| formula | symmetry | system | functional | remark | result |
|---|---|---|---|---|---|
| H2O | P4_2nm | under uniaxial strain of +3.6% in the [001] direction | r2SCAN+D3(BJ) | doubtful | unit cell dimension a 3.306 Å |
| Ba3ZrTi2O9 | P4/mmm | (001) in-plane biaxial strain of -3.6% | DFT-PBEsol | - | unit cell dimension a 3.913 Å; unit cell dimension c 12.37 Å; theoretical density 6.511 g/cm3; average nearest-neighbour interatomic distance 2.126 Å; distance from titanium to the closest atom in its first coordination shell 1.957 Å; largest Ti–ligand distance in the first coordination shell 2.014 Å |